At the r2SCAN+rVV10 level, Bi₃S₃ScTe₃ (Pm, no. 6) shows a mean distance between the scandium site and the 6 closest atoms of 2.726 angstrom.
At the r2SCAN+D3(BJ) level, S₂Sb₃ScSe₂Te₂ (Cm, no. 8) shows a mean distance between the scandium site and the 6 closest atoms of 2.730 angstrom.